{"formula": "HgHfN2", "sg": "P3m1", "xc": "vdW-DF-C09", "m_e* [m₀]": 0.12}